First-principles data

At the rev-vdW-DF2 level, Ni substituting for Al at the coincidence interface of NiAl(110) with two sheets of graphene (one antisite atom every 1.04 nm², supercell of 9:20 surface cells, 30° in-plane rotation, 0.8% and -1.2% strain on the graphene side) (remark: the same calculation in r2SCAN missed its lab check; an idealized interface, with no sites tried inside the graphene) shows a change in work of separation per antisite atom from the Rice–Wang model, antisite on the NiAl fracture surface, negative for embrittlement of 0.00 eV.
At the PBEsol level, Ni substituting for Si at the coincidence interface of Pnma NiSi(010) with Ta-terminated WC-type TaN(0001) (interface supercell with 5:19 surface cells, twist 7.4°, TaN strain components 3.5% and -3%, 1 antisite atom per 1.42 nm²) (remark: the same calculation in r2SCAN missed its lab check; an idealized interface, with no sites tried inside the TaN; the conductor would break within itself first) shows a change in work of separation per antisite atom from the Rice–Wang model, antisite on the TaN fracture surface, negative for embrittlement of 0.96 eV.
According to PBEsol, Ru substituting for Al at the metastable form of the coincidence interface of RuAl(110) with O-terminated α-quartz SiO2(0001) (interface supercell with 10:6 surface cells, twist 0°, SiO2 strain components 1.1% and -1%, 1 antisite atom per 1.26 nm²) (remark: the same calculation in r2SCAN missed its lab check; an idealized interface, with no sites tried inside the SiO2; the partner has distorted; the clean interface may be only metastable; the interface was relaxed in a higher electronic state; the conductor would break within itself first; the fracture surfaces are metastable; the bare oxygen-rich face may have a lower form) has a change in work of separation per antisite atom from the Rice–Wang model, antisite on the RuAl fracture surface, negative for embrittlement of 0.22 eV.
According to RPBE, Mo substituting for Si at the coincidence interface of tetragonal MoSi2(110) with N-terminated wurtzite AlN(000-1) (one antisite atom per 0.71 nm², matched at 4:9 surface cells, rotated by 0.1°, AlN strained by -2.8% and -3.1%) (remark: the same calculation in r2SCAN missed its lab check; an idealized interface, with no sites tried inside the AlN; the conductor would break within itself first; the fracture surfaces are metastable) has a change in work of separation per antisite atom from the Rice–Wang model, antisite on the MoSi2 fracture surface, negative for embrittlement of -0.76 eV.
According to PBEsol, Ti substituting for Si at the coincidence interface of C54 TiSi2(001) with bcc Ta(110) (one antisite atom per 1.18 nm², matched at 6:15 surface cells, rotated by 10.7°, Ta strained by 1.6% and 0.2%, with a the shortest axis and c the longest) (remark: the same calculation in r2SCAN missed its lab check; an idealized interface, with no sites tried inside the Ta; the conductor would break within itself first) has a Rice–Wang change in W_sep per antisite atom for the antisite on the Ta-side fracture surface (negative if embrittling) of 3.19 eV.
According to PBEsol, Ni on the Si site at the (111) twin boundary in MnP-type NiSi (Γ = 1/1.14 nm⁻² (antisite atoms)) (remark: not checked against measurements; a lower, rearranged form isn't counted; the cut leaves faces that lie above the crystal's plain ones) has an antisite-induced change in the ideal work of separation, per antisite atom, in the Rice-Wang model (negative if cohesion is weakened), without migration of the antisite atom to another surface site of 0.62 eV.
According to RPBE, Ni-for-Al substitution at the CSL interface of NiAl(110) and 3C-SiC(111) (Si-terminated) (interface supercell with 10:14 surface cells, twist 10.9°, SiC strain components 1.4% and -0.6%, 1 antisite atom per 1.16 nm²) (remark: the same calculation in r2SCAN missed its lab check; an idealized interface, with no sites tried inside the SiC; includes a transfer of charge that parted faces wouldn't have) has a change in work of separation per antisite atom from the Rice–Wang model, antisite on the SiC fracture surface, negative for embrittlement of 1.55 eV.
According to PBEsol, Al_Ni at the Σ5 (210)[001] STGB of CsCl-type NiAl (Γ = 1/0.73 nm⁻² (antisite atoms)) (remark: not checked against measurements) has a ΔW_sep per antisite atom (Rice-Wang, negative for embrittlement), antisite atom in its lowest-energy site on either fracture surface of -1.12 eV.
According to r2SCAN, Al_Ir at the Σ5 (310)[001] STGB of CsCl-type IrAl (Γ = 1/0.85 nm⁻² (antisite atoms)) (remark: not checked against measurements) has a ΔW_sep per antisite atom (Rice-Wang, negative for embrittlement), antisite atom in its lowest-energy site on either fracture surface of -1.51 eV, a ΔW_sep, antisite at its most stable fracture-surface site (either surface), per unit area of -0.28 J/m² and an antisite segregation energy to the free surface relative to a substitutional site in bulk IrAl, most stable site on either fracture surface (negative if bound) of -3.18 eV.
According to PBEsol, copper substituting for aluminum at the Σ5 (310)[001] symmetric tilt grain boundary in θ-CuAl2 (Γ = 1/0.91 nm⁻² (antisite atoms)) (remark: not checked against measurements) has a ΔW_sep per antisite atom (Rice-Wang, negative for embrittlement), antisite atom in its lowest-energy site on either fracture surface of 0.17 eV.
According to r2SCAN+rVV10, Al substituting for Sc at the coincidence interface of Al3Sc(111) with two sheets of graphene (one antisite atom every 0.87 nm², supercell of 3:16 surface cells, 30° in-plane rotation, 1.8% and 1.8% strain on the graphene side) (remark: the same calculation in r2SCAN missed its lab check; an idealized interface, with no sites tried inside the graphene) has a Rice-Wang change in the work of separation per antisite atom (negative if embrittling) (antisite atom on the graphene fracture surface) of 3.42 eV and a change in the work of separation per area (antisite atom on the graphene fracture surface) of 0.63 J/m².
At the PBEsol level, Ti substituting for Si at the coincidence interface of C54 TiSi2(001) with Ti-terminated TiN(111) (one antisite atom per 1.38 nm², matched at 7:19 surface cells, rotated by 4.2°, TiN strained by -3.1% and -3.6%, with a the shortest axis and c the longest) (remark: the same calculation in r2SCAN missed its lab check; an idealized interface, with no sites tried inside the TiN; a lower, rearranged form isn't counted; the host has moments that may be an artifact; the interface was relaxed in a higher electronic state; the conductor would break within itself first) shows a change in work of separation per antisite atom from the Rice–Wang model, antisite on the TiSi2 fracture surface, negative for embrittlement of -0.76 eV.